With r²SCAN on r²SCAN+rVV10 geometries, we obtain for intact adsorbed H2O2 on adsorbate-free Rh(111) (θ = 1.01 nm⁻²) (remark: at best metastable, as a reacted form is lower) a post-adsorption work function φ of 5.15 eV.
With r²SCAN on r²SCAN+rVV10 geometries, we obtain for intact adsorbed Hf(NMe2)4 on O-covered Ir(111) (0.25 ML, fcc sites, 2×2) (θ = 0.98 nm⁻²) a post-adsorption work function φ of 4.16 eV.
With r²SCAN on r²SCAN+rVV10 geometries, we obtain for intact adsorbed pyrrole on bare CoSi2(111), ending in a Si-Co-Si trilayer (coverage 0.91 per nm²) a post-adsorption work function φ of 4.16 eV.
Calculations on reacted SiF4 (split into F3Si (on Ru) and F (on Al and Ru)) on bare RuAl (110) substrate (θ = 1.00 nm⁻²) with r²SCAN on r²SCAN+rVV10 geometries (remark: other products may be lower) yield a post-adsorption work function φ of 5.65 eV.
With r²SCAN on r²SCAN+rVV10 geometries, we obtain for reacted XeF2 (split into Xe (on Ru) and 2 × F (on Ru)) on adsorbate-free Ru(0001) (θ = 0.99 nm⁻²) (remark: other products may be lower) a post-adsorption work function φ of 4.76 eV.
Calculations on intact adsorbed AlCl3 on adsorbate-free Cu(111) (θ = 1.14 nm⁻²) with r²SCAN on r²SCAN+rVV10 geometries yield a post-adsorption work function φ of 5.44 eV.
With r²SCAN on r²SCAN+rVV10 geometries, we obtain for intact adsorbed Hf(NMe2)4 on bare (001) surface of C54-TiSi₂ (θ = 0.64 nm⁻²) (remark: the thin slab distorts; the surface is metastable, as it has a lower form) a post-adsorption work function φ of 3.18 eV.
Calculations on intact adsorbed SiMe3(NMe2) on bare Co(0001) (coverage 1.19 per nm²) with r²SCAN on r²SCAN+rVV10 geometries yield a post-adsorption work function φ of 3.48 eV.
With r²SCAN on r²SCAN+rVV10 geometries, we obtain for intact adsorbed acetone on 0.5 ML O(3-fold hollow)/Mo(110)-(2×1) (θ = 0.89 nm⁻²) a post-adsorption work function φ of 3.69 eV.
With r²SCAN on r²SCAN+rVV10 geometries, we obtain for reacted CF (split into C (on Al and Ni) and F (on Al)) on bare NiAl (110) substrate (θ = 1.08 nm⁻²) (remark: other products may be lower) a post-adsorption work function φ of 5.37 eV.
With r²SCAN on r²SCAN+rVV10 geometries, we obtain for intact adsorbed H2S on bare TiN (100) substrate (θ = 0.86 nm⁻²) a post-adsorption work function φ of 2.48 eV.
Calculations on intact adsorbed CO on pristine (010) facet of Pnma NiSi (smallest lattice constant b) (θ = 0.89 nm⁻²) with r²SCAN on r²SCAN+rVV10 geometries (remark: the thin slab distorts; the surface is metastable, as it has a lower form) yield a post-adsorption work function φ of 4.82 eV.